DFT results

La<sub>6</sub>CP<sub>2</sub>Se<sub>3</sub> (#12)
functional: r2SCAN+rVV10
nearest neighbours (La–C): 2.73 Å
nearest neighbours (La–P): 2.94 Å
nearest neighbours (La–Se): 3.03 Å

MgCuKCl<sub>5</sub> (#15)
functional: r2SCAN+U+rVV10
nearest neighbours (Cu–Cl): 2.25 Å
nearest neighbours (Mg–Cl): 2.41 Å
nearest neighbours (K–Cl): 3.07 Å